L10 GaTi, (001) in-plane biaxial strain of -1.2% by r2SCAN => D(E) averaged from about 0.2 eV below to about 0.2 eV above EF 0.613 states/eV per atom, mean carrier speed at the Fermi energy 4.719 10⁵ m/s, strain energy Es 3.095 meV per atom, ⟨σ∥⟩ (tension positive) -2.441 GPa